Simulation summary

Compound; Case; Theory; Remark; Calculated Δ(E_C − E_V) on doping for the host-like band edges [eV]
BAs (F-43m) with C on 1.56% of the As sites (5.7×10²⁰ cm⁻³); periodic array of neutral dopants, at the undoped r2SCAN lattice, no spin-orbit coupling; TASK on r²SCAN geometries; the same calculation in HSE06 missed its lab check; -0.005
Sn_Ti-doped TiO₂ anatase (I41/amd) at 1.56% Ti-site occupancy (4.6×10^20 cm^-3); neutral dopants arranged periodically, fixed undoped r2SCAN cell, without spin-orbit interaction; TASK on r²SCAN geometries; the same calculation in HSE06 missed its lab check; 0.029